Formula, Space group, Functional, Mean static permittivity, Mean polar phonon [meV], Mean phonon [meV]
orthorhombic calcium tantalum oxynitride, "Pmc2₁, no. 26", DFT (r2SCAN), 64.7, 77, 43
Cd4TeSe3, Pmm2, DFT (r2SCAN), 10.2, 24, 15
CuPt-ordered In₂AsP, "R3m, no. 160", DFT (r2SCAN), 14.0, 36, 22
orthorhombic TcP₃, "Pnma, no. 62", DFT (r2SCAN), 30.4, 43, 39